{"formula": "TaZn₃", "sg": "P-6m2", "xc": "HSE06", "volume [A^3/atom]": 16.0}